Calculated properties

DFT-r2SCAN gives AgIn5O8 (F-43m, No. 216) a C11 of 176 GPa, a C12 of 125 GPa and a C44 of 41.1 GPa. DFT-r2SCAN gives Zn9Ga2Al (P4/mmm, No. 123) a width of the hyperbolic region of 0.00 eV and an interband ε2 averaged over 800–2500 nm of 33. DFT-r2SCAN predicts that ZrPdZn (P63/mmc, No. 194) has a reflectance at 450 nm of 59 %, a reflectance at 550 nm of 59 %, a reflectance at 633 nm of 56 % and a reflectance at 650 nm of 56 %. r²SCAN+rVV10 gives Ba2CdTe3 (Pnma, No. 62) a number of 5p electrons per barium atom in filled states of 6.0, a DOS-weighted average of E − E_VBM over occupied Ba 5p states of -13.00 eV, a number of 4d electrons per cadmium atom in filled states of 10, a DOS-weighted average of E − E_VBM over occupied Cd 4d states of -8.37 eV, a number of 5s electrons per tellurium atom in filled states of 1.9 and a DOS-weighted average of E − E_VBM over occupied Te 5s states of -10.09 eV. r²SCAN+U gives AgV2(P2O7)2 (P-1) a formation energy per atom of -2.37 eV atom⁻¹. DFT-r2SCAN gives defect chalcopyrite manganese thiogallate a maximum integrated spin magnetization within an atomic sphere of 4.20 μB. DFT-r2SCAN predicts that La13Gd3O24 (P1, No. 1) has a linear pressure coefficient of Eg of 9.4 meV/GPa, a calculated band gap volume deformation potential of -1.15 eV, a calculated direct-gap volume deformation potential aV of -1.56 eV, a logarithmic derivative of the magnetic moment with respect to volume of 0.02 and a bulk modulus of 123 GPa. DFT-r2SCAN predicts that Ba2MgAl7 (P-4m2) has a free-carrier plasma energy without interband screening of 3.31 eV, a minimum Drude plasma frequency over polarization directions of 1.46 eV, an energy of the lowest plasmon mode of 11.69 eV, a solar absorptance at zero transmittance of 41 %, a luminous transmittance T_lum for a 10 nm thin film of 15 % and a width of the hyperbolic region of 0.00 eV.